DFT results

RPBE//rev-vdW-DF2 predicts that CF3C(O)CCO adsorbed on the Cu(111) surface (remark: the same calculation in rev-vdW-DF2 missed its lab check) has a formation energy with H2O(g), CH4(g), HF(g) and H2(g) as reference species of 9.65 eV.
r²SCAN ΔSCF on r²SCAN+rVV10 geometries gives a C atom (in C3H5O2; bonded to 2 H and 2 C) of reacted EtCOOH (split into C3H5O2 (on Hf) and H (on O)) on hydroxylated m-HfO2(-111) slab with 2.3 singly coordinated and 2.3 bridge-bonded OH groups per nm² of surface (coverage 0.76 per nm²) (remark: its lab check passed, but had no case like this; other products may be lower) an E_B(C 1s) (adsorbate-free surface E_vac = 0, calibrated to one experimental line) of 290.59 eV.
harmonic transition-state theory on RPBE//rev-vdW-DF2 gives the reaction CH2CNHCH* → CH2CNHC* + H* on Co/Si-terminated CoSi(100) a log10 of the forward rate coefficient in s⁻¹ at 200 °C of 2.8, a log10 of the forward rate coefficient in s⁻¹ at 300 °C of 4.6, a log10 of the forward rate coefficient in s⁻¹ at 400 °C of 5.8 and a log10(k_rev/s⁻¹) at 300 °C, per site at unit coverages of 10.5.
harmonic transition-state theory on rev-vdW-DF2 predicts that loss of one H atom from adsorbed SiHCH3 to the surface, forming SiCH3* and H*, on Si-terminated MoSi2(112) in the tetragonal phase (remark: this method missed its lab check on barriers) has a log10 of the forward rate coefficient in s⁻¹ at 200 °C of 6.6, a log10 of the forward rate coefficient in s⁻¹ at 300 °C of 7.7 and a log10 of the forward rate coefficient in s⁻¹ at 400 °C of 8.5.
transition-state theory on optB88-vdW//r²SCAN+rVV10 predicts that MoO2Cl2 adsorbed on a full inhibitor layer of (dimethylamino)trimethylsilane (bound by SiMe3(NMe2) → SiC3H9* + C2H6N*; 1.3 per nm²), less one molecule per cell, on bare TiSi2 (C54) (001) (1.57 nm² cell, gas at 10 Pa) (remark: not checked against measurements; its electronic state is in doubt; the slab has a lower form; with estimated vibrations) has a log10 θ_mol,eq (fractional, non-reactive) at 400 °C of 0.0.
RPBE//rev-vdW-DF2 predicts that HCN* on Al/Ni-terminated NiAl(110) (remark: the same calculation in rev-vdW-DF2 missed its lab check on binding energies) has an adsorption free energy in the harmonic approximation at 200 °C and 10 Pa of 0.81 eV, an adsorption free energy in the harmonic approximation at 300 °C and 10 Pa of 1.07 eV and an adsorption free energy in the harmonic approximation at 400 °C and 10 Pa of 1.32 eV.
RPBE//rev-vdW-DF2 gives the reaction H2* + O* → OH* + H* on Mo(110) precovered with 10.7 O per nm² (1.12 nm² cell) (remark: the layer rearranges into a lower form than its reference; the layer has a lower arrangement that the search missed; the layer rearranges into a higher form than its reference, and a lower one may exist) a reverse activation barrier from the separately adsorbed products of 1.60 eV.
RPBE//rev-vdW-DF2 predicts that dissociation of adsorbed AlH(N(CH3)3) into adsorbed AlH and adsorbed N(CH3)3 on Al/Sc-terminated Al3Sc(111) (remark: this method puts whole depositions too far uphill) has a reaction energy for separately adsorbed reactants and products of 0.07 eV.
LAK on r²SCAN geometries predicts that an O atom (neighbours Ga at 1.83 Å (which has 4 O), In at 2.03 Å (6 O), In at 2.13 Å (5 O); 3.92 Å from the defect) at interstitial H (charge -1; as H on metal; nearest metals Ga at 1.5 Å, Ga at 2.5 Å, Ga at 2.6 Å, Zn at 3.2 Å and Ga at 3.4 Å) in amorphous InGaZnO4 with a low mass density of 5.53 g cm⁻³ (remark: such values missed their lab check; a learned potential made the glass; usually not the lowest form at this charge; includes a lasting rearrangement of the glass) has a nuclear quadrupole coupling constant C_Q of ¹⁷O of 4.01 MHz and a quadrupole asymmetry parameter η of 0.47.
DFT-r2SCAN predicts that an O atom (bonded to 1 In and 2 Ga; 3.55 Å from the defect) at interstitial H (charge -1; as a hydroxyl; nearest metals Zn at 2.4 Å, Zn at 2.5 Å, Ga at 2.8 Å, Ga at 2.9 Å and Zn at 2.9 Å) in amorphous multicomponent oxide with In, Ga and Zn cations in a mole ratio of 1:3:6 (remark: not checked against measurements; a learned potential made the glass; it may ionize in a larger cell; metals trap two of the electrons, and in HSE06 such forms are almost never as stable as charge +1; without the cell's charged background, about 0.2 eV higher per unit of positive charge; with the core hole its sign may differ) has an initial-state O 1s core-level binding energy shift relative to the O average in the defect-free film of 0.42 eV and an initial-state oxygen 1s core-electron binding energy minus that of the same atom without the defect of -0.40 eV.
HISS predicts that the C interstitial at SiO2/4H-SiC interfaces on the two polar faces (4.2 Å into the 4H-SiC from interface 1, the Si face, (0001), of 4H-SiC against SiO2, bonded to 1 C + 2 Si at charge +2, bonded to 1 C + 3 Si at charge -2) (remark: one site in one model; a lower state of another sort isn't counted; the same calculation in HSE06 missed its lab check) has an ε(+2/+1) − E_VBM, 4H-SiC of 0.87 eV and an ε(+1/0) − E_VBM, 4H-SiC of 1.69 eV.
DFT-r2SCAN gives C at the Σ9 (114)[1-10] symmetric tilt grain boundary in bcc W (one solute atom per 0.85 nm²) (remark: not checked against measurements) a free-surface segregation energy, ΔE_seg^FS, relative to interstitial solute in bulk W, for the lowest-energy site on either fracture surface (negative = segregation favored) of -3.19 eV.